DFT results

Hg$_2$Mg$_3$S$_4$Se (space group R3m, #160), (0001)-plane biaxial strain: +1%; PBEsol; volume per atom 24.6 A^3/atom